[B2GP-PLYP-D3(BJ)//ωB97X-D3(BJ)] the gas-phase dissociation CoCp(C2H4) → Co(C2H4) + Cp (remark: not checked against measurements; spin-contaminated; a ground state's spin is unsure): dissociation energy at 0 K = 4.21 eV
[CCSD(T)//ωB97X-D3(BJ)] reaction RhOBr(g) → RhO(g) + Br(g) (remark: not checked against measurements; some of this molecule's thresholds have a large triples correction): dissociation energy at 0 K = 2.82 eV
[CCSD(T)//ωB97X-D3(BJ)] the gas-phase dissociation LaH(OMe)2 → LaH(OMe) + OCH3 (remark: not checked against measurements): dissociation energy at 0 K = 4.84 eV
[ωB97M-V//ωB97X-D3(BJ)] gas-phase dissociation GeEt2 → GeEt + C2H5 (remark: not checked against measurements): dissociation energy at 0 K = 2.54 eV
[CCSD(T)//ωB97X-D3(BJ)] reaction NbFCl(g) → NbCl(g) + F(g) (remark: not checked against measurements): dissociation energy at 0 K = 6.57 eV
[PBE0-D3(BJ)//ωB97X-D3(BJ)] gas-phase dissociation Zr(iPr)(OMe)3 → Zr(iPr)(OMe)2 + OCH3 (remark: not checked against measurements): dissociation energy at 0 K = 4.86 eV
[ωB97M-V//ωB97X-D3(BJ)] the gas-phase dissociation SnH3Ph → SnH2Ph + H (remark: not checked against measurements): dissociation energy at 0 K = 3.18 eV
[ωB97M-V//ωB97X-D3(BJ)] gas-phase dissociation Ni(OH)(acac) → Ni(OH) + acac, acac: acetylacetonato (remark: not checked against measurements): dissociation energy at 0 K = 4.13 eV
[B2GP-PLYP-D3(BJ)//ωB97X-D3(BJ)] the gas-phase dissociation GeH3(NiPr2) → GeH3 + NiPr2 (remark: not checked against measurements): dissociation energy at 0 K = 3.00 eV
[CCSD(T)//ωB97X-D3(BJ)] gas-phase dissociation ZnEt → Zn + C2H5 (remark: not checked against measurements): dissociation energy at 0 K = 0.51 eV
[r2SCAN-D4//ωB97X-D3(BJ)] the gas-phase dissociation SiMe2(SMe) → SiMe2 + SMe (remark: not checked against measurements): dissociation energy at 0 K = 2.93 eV
[ωB97M-V//ωB97X-D3(BJ)] the gas-phase dissociation CuFCl → CuF + Cl (remark: not checked against measurements): dissociation energy at 0 K = 2.89 eV
[r2SCAN-D4//ωB97X-D3(BJ)] the gas-phase dissociation CoMe(CO)3 → Co(CO)3 + CH3 (remark: not checked against measurements; the double hybrid and the other functionals disagree; a ground state's spin is unsure): dissociation energy at 0 K = 1.68 eV
[r2SCAN-D4//ωB97X-D3(BJ)] reaction TaH2Cl2(g) → TaH2Cl(g) + Cl(g) (remark: not checked against measurements): dissociation energy at 0 K = 5.08 eV
[r2SCAN-D4//ωB97X-D3(BJ)] reaction BaI2(g) → BaI(g) + I(g) (remark: not checked against measurements): dissociation energy at 0 K = 3.84 eV
[PBE0-D3(BJ)//ωB97X-D3(BJ)] the gas-phase dissociation NbOCl3 → NbCl3 + O (remark: not checked against measurements): dissociation energy at 0 K = 7.29 eV